Al2GaPdSc4 in No. 166; r²SCAN; average interband contribution to Im(ε) in the 800–2500 nm range 27